Simulation summary

With OFR2, we obtain for intermetallic CoPt5 in P4/mmm a N(E) within ~0.2 eV of EF of 1.434 states/eV per atom, a spin polarization P close to the Fermi level of -8.29 % and a maximum atom-resolved spin moment of 2.014 μB.
With r2SCAN, we obtain for VWCN in P3m1 (+1.6% strain along the [1-100] axis, no transverse cell relaxation) a N(E) within ~0.2 eV of EF of 0.548 states/eV per atom, a ΔE vs. the undeformed cell of 4.201 meV atom⁻¹ and a uniaxial stress (+ tensile, − compressive) of 8.356 GPa.
With AM05, we obtain for intermetallic Cd2LuPt in Cmcm a N(E) within ~0.2 eV of EF of 0.442 states/eV per atom.
With SCAN+rVV10, we obtain for TaS2 in R-3m a N(E) within ~0.2 eV of EF of 0.504 states/eV per atom.
With mBEEF, we obtain for the calcium iron tantalum oxide Ca2FeTaO6 in P4/mmm a N(E) within ~0.2 eV of EF of 0.125 states/eV per atom and a spin polarization P close to the Fermi level of -64.16 %.
With MGGAC, we obtain for the lead germanide PbGe3 in P-4m2 (-0.5% (110) biaxial strain) a N(E) within ~0.2 eV of EF of 0.017 states/eV per atom.
Calculations on intermetallic ZrRh2Ga in Fm-3m with PBEsol yield a N(E) within ~0.2 eV of EF of 0.838 states/eV per atom and a mean magnitude of the group velocity on the Fermi surface of 3.014 10⁵ m/s.
With SOGGA11, we obtain for Ta5Cu in C2/m (on the lattice of Mo5Cu) a N(E) within ~0.2 eV of EF of 0.832 states/eV per atom.
Calculations on La2Pd4Pt2Al in C2/m (+3.6% uniaxial strain along [001]) with r2SCAN-L yield a N(E) within ~0.2 eV of EF of 0.389 states/eV per atom.
With r2SCAN, we obtain for intermetallic Zr4PdNi in I422 a N(E) within ~0.2 eV of EF of 1.019 states/eV per atom, a G_VRH of 11.20 GPa, a polycrystalline Young's modulus (Hill) of 32.63 GPa, a second-order elastic constant C11 of 168.6 GPa, a second-order elastic constant C12 of 135.0 GPa and a second-order elastic constant C13 of 90.12 GPa.
With vdW-DF-C09, we obtain for intermetallic Cd2ScPd3 in P4/mmm (at the lattice parameters of Mg2ScPd3) a N(E) within ~0.2 eV of EF of 0.392 states/eV per atom.
Calculations on intermetallic MnAl in Pm-3m (+0.5% (110) biaxial strain) with r2SCAN-L yield a N(E) within ~0.2 eV of EF of 0.994 states/eV per atom, a mean magnitude of the group velocity on the Fermi surface of 2.687 10⁵ m/s, a spin polarization P close to the Fermi level of -77.51 %, a maximum atom-resolved spin moment of 1.993 μB, a ΔE vs. the undeformed cell of -2.233 meV atom⁻¹ and an average in-plane stress (tensile positive) of 1.175 GPa. In the lab, unstrained MnAl (τ, P4/mmm) shows an ordered moment of 1.94 μB (for Mn).
Calculations on intermetallic LuYMg6 in P4/mmm with PBEsol (remark: doubtful) yield a N(E) within ~0.2 eV of EF of 0.873 states/eV per atom.
Calculations on the barium strontium rhodium germanide BaSrRhGe in R3m (-3% (0001) biaxial strain, out-of-plane dimension fixed) with optB88-vdW yield a N(E) within ~0.2 eV of EF of 0.986 states/eV per atom.
With r2SCAN, we obtain for intermetallic Hf3Pt in Pm-3n a N(E) within ~0.2 eV of EF of 1.067 states/eV per atom, a G_VRH of 35.11 GPa, a polycrystalline Young's modulus (Hill) of 97.84 GPa, a second-order elastic constant C11 of 245.1 GPa, a second-order elastic constant C12 of 106.7 GPa and a second-order elastic constant C44 of 21.48 GPa.
With AM05, we obtain for tetragonal TiIr (+1.6% strain along the [110] axis, no transverse cell relaxation) a N(E) within ~0.2 eV of EF of 1.000 states/eV per atom and a mean magnitude of the group velocity on the Fermi surface of 4.132 10⁵ m/s.
Calculations on intermetallic Pd3Ga in P63/mmc with OFR2 yield a N(E) within ~0.2 eV of EF of 0.872 states/eV per atom.
With PBEsol, we obtain for intermetallic NbIr2Al5 in I4/mmm (at the lattice parameters of NbNi2Al5) a N(E) within ~0.2 eV of EF of 0.118 states/eV per atom, a G_VRH of 130.9 GPa, a polycrystalline Young's modulus (Hill) of 329.5 GPa, a second-order elastic constant C11 of 393.3 GPa, a second-order elastic constant C12 of 154.7 GPa and a second-order elastic constant C13 of 158.3 GPa.
With r2SCAN, we obtain for PoSe3 in Im-3m (+2.25% biaxial strain in the (001) plane, other dimensions held) a N(E) within ~0.2 eV of EF of 0.597 states/eV per atom, a mean magnitude of the group velocity on the Fermi surface of 12.21 10⁵ m/s and an average in-plane stress (tensile positive) of 3.118 GPa.
Calculations on Ru2V2CN3 in Cmmm (at the lattice parameters of Ti2V2CN3) with r2SCAN yield a N(E) within ~0.2 eV of EF of 0.730 states/eV per atom.
Calculations on Sn2HgSeTe2 in I4/mmm (at the lattice parameters of Pb2HgSeTe2) with r2SCAN yield a N(E) within ~0.2 eV of EF of 0.136 states/eV per atom.
Calculations on W3Mo2N5 in Cm (+1% biaxial strain in the (001) plane) with PBEsol yield a N(E) within ~0.2 eV of EF of 0.520 states/eV per atom, a ΔE vs. the undeformed cell of 3.955 meV atom⁻¹ and an average in-plane stress (tensile positive) of 6.550 GPa.
Calculations on MgMn2NP in Cmcm with WC yield a N(E) within ~0.2 eV of EF of 0.799 states/eV per atom.
With PBEsol, we obtain for Gd2Fe2O3Se2 in I4/mmm (remark: doubtful) a N(E) within ~0.2 eV of EF of 0.558 states/eV per atom.